Formula & System & Functional & Remark & Transition level above valence band of amorphous InGaZnO4 (+4/+3) [eV] \\
\hline
N-decorated O vacancy near the interface of amorphous SiO2 on amorphous InGaZnO4 & 1.2 Å deep in a-InGaZnO4, measured from interface 2 & HISS & one site in one model; one charge is only metastable; the defect moves or rebonds away from this site; includes a wider rearrangement of the stack; an unsure charge correction; its depth differs with its charge; the same calculation in HSE06 missed its lab check & 5.67 \\